Computed values

According to DFT (r2SCAN), the La-Pt-Zn-Ga compound LaPtZnGa₂ in Imm2 has an imaginary part of the interband dielectric function at 0.5 eV of 51, an imaginary part of the interband dielectric function at 0.75 eV of 41, an imaginary part of the interband dielectric function at 1 eV of 41, an imaginary part of the interband dielectric function at 1.25 eV of 31, an imaginary part of the interband dielectric function at 1.5 eV of 26 and an imaginary part of the interband dielectric function at 2 eV of 16.